Simulation summary

According to HSE06, as a correction to r2SCAN+rVV10, BiO$_{3}$Zn(11$\bar{2}$0) surface in R3 (remark: from the mean of two faces 0.4 eV apart) has an IP (HSE06) of 6.38 eV and a HSE06 electron affinity of 4.91 eV.

According to r2SCAN meta-GGA, NbPdSi in Pnma has a shear modulus G of 90 GPa and a Young's modulus of 235 GPa.

At the r2SCAN meta-GGA level, GaN$_{2}$Ti$_{4}$ in P6$_{3}$/mmc shows an enthalpy of formation of -1.38 eV per atom.

At the r2SCAN meta-GGA level, Cu$_{3}$SiY$_{2}$ in P2$_{1}$/m shows a bulk modulus K of 84 GPa.

According to r2SCAN meta-GGA, Ag2CdSiSeS3 in Cm has a theoretical density of 4.79 g/cc, an energy above the convex hull of competing phases of 25 meV per atom and a crystal binding energy relative to isolated atoms of 3.38 eV per atom.

According to r2SCAN meta-GGA, Fe$_{3}$GaPt$_{4}$ in Pmmm has a mean atomic volume of 14.1 Å³/atom.

At the RPA, on RPBE's structures level, Ge$_{4}$Ni$_{4}$Sc$_{3}$(001) surface in Immm shows an adsorption energy ΔE$_{ads}$ of H at the random-phase approximation (RPA) level of -0.77 eV.

According to HSE06 hybrid DFT, MgB2C2 in I4/mcm has a computed minimum vertical gap between the valence and conduction bands of 2.02 eV.

At the r2SCAN+rVV10 level, Ni$_{4}$Pt$_{5}$(109) surface in I4/mmm shows an electron work function of 5.16 eV.

At the r2SCAN+rVV10 level, BaTi$_{5}$O$_{11}$ (barium pentatitanate) in P2$_{1}$/c shows a shear modulus G of 74 GPa and a Young's modulus of 190 GPa.

According to r2SCANh, CdZn3Se4 in P-43m has a mean atomic volume of 24.1 Å³/atom.

At the GW (G0W0@r2SCAN) level, B$_{15}$SbSe$_{16}$ in Cm (start: r²SCAN) shows a computed band gap of 1.55 eV.

At the r2SCAN meta-GGA level, Cl$_{2}$GeS in Pnna shows a shear modulus G of 2 GPa.

At the r2SCAN meta-GGA level, C$_{2}$FeLu in Amm2 shows an enthalpy of formation of -0.26 eV per atom.

According to r2SCAN meta-GGA, Au$_{2}$BiCd in P$\bar{6}$m2 has a mean atomic volume of 23.6 Å³/atom.

According to r2SCAN meta-GGA, AsZr$_{3}$(310) surface in P4$_{2}$/n has an electron work function of 3.27 eV.

According to r2SCAN meta-GGA, IrMn$_{5}$(151) surface in Cmmm has an electron work function of 4.41 eV.

At the DFT (PBEsol) level, Sc3RhO in Cmcm shows a computed band gap of 0.00 eV.

At the RPBE level, Ruddlesden–Popper Ba$_{3}$O$_{7}$Zr$_{2}$(001) surface (remark: on (001), next to Ba and O) shows an activation barrier E$_{a}$ for dissociating gaseous H$_{2}$ on the surface, calculated with the RPBE functional of 0.23 eV, a DFT-RPBE transition state energy for dissociative chemisorption of H$_{2}$ of 0.23 eV and a RPBE dissociative adsorption energy of H$_{2}$ (adjacent fragments) of 0.17 eV.

According to r2SCAN meta-GGA, In$_{2}$O$_{7}$Ru$_{2}$ in Fd$\bar{3}$m (remark: the magnetic order is undecided) has a magnetic moment of 0.00 μB/atom.

At the DD-RSH-CAM with spin-orbit coupling level, Cs3Y3HgCd2Se9 in Cmcm shows a computed band gap of 3.39 eV.

At the HSE06, as a correction to r2SCAN+rVV10 level, ordered Ba$_{0.25}$Sr$_{0.75}$ZrO$_{3}$(100) surface in I4mm (remark: from the mean of two faces 1.4 eV apart; the crystal distorts in a learned potential) shows an IP (HSE06) of 5.53 eV and a HSE06 electron affinity of 0.72 eV.

According to HSE06 hybrid DFT, BeO in F-43m has a computed band gap of 8.68 eV. In the lab, BeO (P63mc) shows a band gap of 10.6 eV.

At the r2SCAN meta-GGA level, CaGeN in P4/nmm shows an enthalpy of formation of -0.78 eV per atom.